Computed values

Crystal; Space group; Functional; Remark; Result
Rb3KLi2Bi2; P3m1; r2SCAN + spin-orbit coupling; -; "valence-band spin splitting Δv 0.00 meV; conduction-electron spin splitting 0.00 meV"
ZrAu3; Pmmn; DFT-r2SCAN; -; "CIE L* 76; color coordinate a* -2; CIE b* 9; CIELAB chroma 9"
Ge2TeSe; R3m; r2SCAN+rVV10; -; "avg. Bader vol. (Ge) 22.1 Å3; avg. Bader vol. (Te) 31.9 Å3; avg. Bader vol. (Se) 31.2 Å3"
MgAg4Ga3; C2/m; DFT-r2SCAN; -; volume per atom 17.2 A^3/atom
Cs2SbHCl6; Cm; r2SCAN+rVV10; -; "avg. Bader vol. (Cs) 38.1 Å3; avg. Bader vol. (Sb) 18.9 Å3; avg. Bader vol. (H) 2.6 Å3; avg. Bader vol. (Cl) 32.5 Å3"
La2Ru2GaSn; Cm; DFT-r2SCAN; -; elastic modulus c46 7.5 GPa
Ti2MnGe2; P4/mbm; DFT-r2SCAN; -; "modulus of rigidity (G) 84.9 GPa; Young's modulus of elasticity 207 GPa; Poisson ratio (ν) 0.22; crystal density 6.31 g/cc; bulk modulus B 122 GPa; universal elastic anisotropy index 0.36"
CuOs2F12; P-1; r2SCAN+rVV10; -; "energy above the ground-state hull 0.0 meV per atom; cohesive energy 4.10 eV per atom; crystal density 5.91 g/cc; formation energy per atom including spin-orbit coupling -1.971 eV per atom"
ZnN2H4Te; P21; r2SCAN+rVV10; -; "Zn 3d orbital occupancy per atom 10; centre of gravity of the occupied Zn 3d states with respect to the top of the valence band -6.60 eV; N 2p orbital occupancy per atom 3.9; centre of gravity of the occupied N 2p states with respect to the top of the valence band -6.65 eV; H 1s orbital occupancy per atom 0.5; centre of gravity of the occupied H 1s states with respect to the top of the valence band -8.02 eV"
Y6MgSi2S14; P3; DFT-r2SCAN; -; "elastic modulus c11 127 GPa; elastic modulus c12 40.9 GPa; elastic modulus c13 57.6 GPa; elastic modulus c33 89.3 GPa; elastic modulus c44 45.3 GPa; elastic modulus c14 1.9 GPa"
Sr3Mn2IrO9; P-3m1; r2SCAN+U; -; "CIE L* 61; color coordinate a* 9; CIE b* 4; CIELAB chroma 10"
CrAlGe; Fdd2; DFT-r2SCAN; -; "shortest Al–Ge distance 2.59 Å; shortest Cr–Ge distance 2.61 Å"
La2YNi; Cmcm; DFT-r2SCAN; -; "avg. Bader vol. (La) 29.4 Å3; avg. Bader vol. (Y) 27.8 Å3; avg. Bader vol. (Ni) 28.4 Å3"
Ba3Ca4Ag4; Immm; DFT-r2SCAN; -; "elastic modulus c11 28.2 GPa; elastic modulus c12 18.2 GPa; elastic modulus c13 21.2 GPa; elastic modulus c22 32.8 GPa; elastic modulus c23 17.3 GPa; elastic modulus c33 32.7 GPa"
HfFeRuGe; F-43m; DFT-HSE06; -; computed VBM–CBM gap 1.27 eV
Ta3Nb4Co6; R-3m; DFT-r2SCAN; -; "Ta 5d orbital occupancy per atom 4.1; tantalum 5d band centre (filled states only, Fermi level at zero) -2.46 eV; Nb 4d orbital occupancy per atom 4.3; niobium 4d band centre (filled states only, Fermi level at zero) -2.28 eV; Co 3d orbital occupancy per atom 7.8; cobalt 3d band centre (filled states only, Fermi level at zero) -2.30 eV"
BaCaAsF; P4/nmm; r2SCAN+rVV10 shifted to the HSE06 gap; -; "long-wavelength refractive index 2.35; clamped-ion dielectric permittivity ε(∞) 5.52; RI at 589 nm 2.63; double refraction at long wavelengths 0.003; optical birefringence at 589 nm 0.077; direct absorption onset at α = 1 μm⁻¹ 2.43 eV"
LiTl2AsBr6; R-3; r2SCAN+rVV10; -; "principal component of the electric field gradient at the arsenic site -0.038 ×10²¹ V/m²; EFG asymmetry parameter η at the As site 0.00; As quadrupolar coupling constant CQ (absolute value) 0.284 MHz; highest As NQR frequency 0.142 MHz; principal component of the electric field gradient at the bromine site 29.0 ×10²¹ V/m²; EFG asymmetry parameter η at the Br site 0.03"
La2Ag6Zn3; P-62m; DFT-r2SCAN; -; "real part of the dielectric function at 633 nm -11; imaginary relative permittivity (2nk) at 633 nm 13"
C9H27Si3Sn; R32; r2SCAN+rVV10; -; volume per atom 11.4 A^3/atom
CsYbS2; R-3m; DFT-HSE06; -; computed Eg (direct) 2.40 eV
Sc6Rh2Al; Immm; DFT-r2SCAN; -; ΔHf -0.61 eV per atom
KAgCrO4; P21/m; DFT-r2SCAN; -; "principal component of the electric field gradient at the potassium site -2.15 ×10²¹ V/m²; EFG asymmetry parameter η at the K site 0.51; K quadrupolar coupling constant CQ (absolute value) 3.13 MHz; highest K NQR frequency 1.63 MHz; principal component of the electric field gradient at the silver site -4.46 ×10²¹ V/m²; EFG asymmetry parameter η at the Ag site 0.12"
Mg2Zr2CuAgAu2; P-4m2; DFT-r2SCAN; -; "modulus of rigidity (G) 39.4 GPa; Young's modulus of elasticity 106 GPa; Poisson ratio (ν) 0.35; crystal density 9.13 g/cc; bulk modulus B 116 GPa; universal elastic anisotropy index 1.1"
Zn2Si2AsP3; C2; DFT-r2SCAN; -; "mean Bader charge on zinc atoms 0.65 e; mean Bader charge on silicon atoms 1.96 e; mean Bader charge on arsenic atoms -1.06 e; mean Bader charge on phosphorus atoms -1.39 e"
Mn4Ga11; P-1; DFT-r2SCAN; metallic, and in good metals electrons carry most of the heat; "Pugh's ductility index (B/G) 1.81; longitudinal elastic wave velocity (vl) 4.22 km s⁻¹; shear sound velocity 2.38 km s⁻¹; Debye sound velocity vD 2.65 km s⁻¹; ΘD 317 K; glass limit of κ_lat 0.81 W/mK"
Y3Sn4; Cmcm; DFT-r2SCAN; -; "mean Bader charge on yttrium atoms 1.58 e; mean Bader charge on tin atoms -1.19 e"
C3H3O2Br; Cmc21; r2SCAN+rVV10 shifted to the HSE06 gap; -; "direct absorption onset at α = 1 μm⁻¹ 4.07 eV; computed absorption onset energy minus bandgap 0.06 eV; direct absorption onset at α = 10 μm⁻¹ 4.07 eV; direct optical absorption coefficient α at λ = 589 nm 0.00 per μm; η_max of an ideal 0.5 μm thick solar cell (direct transitions only) 0.0 %"
C4H8BNaO4; C2/c; r2SCAN+rVV10; -; "O 2p orbital occupancy per atom 4.7; centre of gravity of the occupied O 2p states with respect to the top of the valence band -3.48 eV"
PbOsF6; P-1; DFT-r2SCAN; -; "F 2p orbital occupancy per atom 5.6; centre of gravity of the occupied F 2p states with respect to the top of the valence band -5.66 eV"
monoclinic CsH2PO4; P21/m; DFT-r2SCAN; -; VB1–VB2 splitting 0.12 eV
NaTl2RhF6; Fm-3m; DFT-HSE06; -; "computed Eg (direct) 3.99 eV; computed band gap in the presence of spin-orbit coupling 3.90 eV; computed smallest direct gap including spin–orbit coupling (SOC) 3.90 eV"